Computed values

TiO2 (titanium dioxide) (P3121), (10-11)-oriented surface, 3.9 Å thick film by PBEsol → ionisation energy 7.47 eV; vs experimental value: TiO2 (anatase, I41/amd): ionisation energy = 7.3 eV (valence band maximum relative to vacuum)